Simulation summary

formula  space group  case  functional  calculated VBM–CBM gap [eV]
trigonal Al3AsP2  P3m1  ε_[0001] = -0.5%, uniaxial  HSE06@PBE  2.0
tetragonal Ir2O5Pb2  P4/mmm  -  PBE  0.0
monoclinic HgS2Se2SnZn  C2  -  GLLB-SC  1.8
orthorhombic AlPS4 (aluminium thiophosphate)  I222  -  GW (G0W0@PBE)  4.1